Q: What does harmonic transition-state theory on optB88-vdW//rev-vdW-DF2 give for the dissociation of adsorbed CH2CCH into adsorbed CHCCH and H on Rh(100) (remark: the same calculation in rev-vdW-DF2 missed its lab check on barriers)?
A: The 200 °C forward rate constant, log10(k/s⁻¹) is 4.9, the 300 °C forward rate constant, log10(k/s⁻¹) is 6.4, the 400 °C forward rate constant, log10(k/s⁻¹) is 7.4 and the log10 of the site-normalized backward rate constant in s⁻¹ at unit coverages, 300 °C is 7.2.

Q: What does harmonic transition-state theory on r2SCAN+rVV10//rev-vdW-DF2 give for CH3CH(CH3)OH* → CH3C(CH3)OH* + H* on Mo(110) precovered with 8.0 Cl/nm² (A = 1.12 nm²) (remark: the same calculation in rev-vdW-DF2 missed its lab check on clean surfaces' barriers; the layer rearranges into a higher form than its reference, and a lower one may exist; the barrier may be too low, as DFT didn't follow the whole path; may be too fast, as any rise to the separated fragments isn't counted)?
A: The 200 °C forward rate constant, log10(k/s⁻¹) is -0.5, the 300 °C forward rate constant, log10(k/s⁻¹) is 1.9, the 400 °C forward rate constant, log10(k/s⁻¹) is 3.7 and the base-10 logarithm of the reaction probability per incident gas molecule at 300 °C, if not blocked by the layer is -12.1.

Q: What does harmonic transition-state theory on RPBE//rev-vdW-DF2 give for the reaction Ir(C2H4)2(acac)* → Ir(CH3C(O)CC(CH3)O)(C2H4)2* + H* on Ir(111) precovered with 5.6 NH per nm² (1.61 nm² cell, acac: acetylacetonate) (remark: the layer has a lower arrangement that the search missed; the layer rearranges into a higher form than its reference, and a lower one may exist; the search may have missed a lower arrangement of the layer; may be too fast, as any rise to the separated fragments isn't counted; the reactant is unbound in this method, so this means little)?
A: The 200 °C forward rate constant, log10(k/s⁻¹) is 3.7, the 300 °C forward rate constant, log10(k/s⁻¹) is 5.5 and the 400 °C forward rate constant, log10(k/s⁻¹) is 6.8.

Task: estimate the harmonic transition-state theory on rev-vdW-DF2 result for the elementary step N2H4* ⟶ NH2NH* + H* on a Ru(0001) surface precovered with 2,3-dimethylbutadiene at 1.3 nm⁻² (1.59 nm² cell, dmbd: 2,3-dimethylbutadiene) (remark: this method missed its lab check on clean surfaces' barriers).
Answer: 200 °C forward rate constant, log10(k/s⁻¹) 6.6, 300 °C forward rate constant, log10(k/s⁻¹) 7.8, 400 °C forward rate constant, log10(k/s⁻¹) 8.6 and log10 of the site-normalized backward rate constant in s⁻¹ at unit coverages, 300 °C 0.6